Computed values

Q: What does r²SCAN+U give for a NiTiF6(0001) slab in No. 148?
A: The E_surf is 0.46 J/m².

Task: estimate the r²SCAN+rVV10 result for an Er4CdS7(101) slab in No. 8.
Answer: E_surf 0.76 J/m²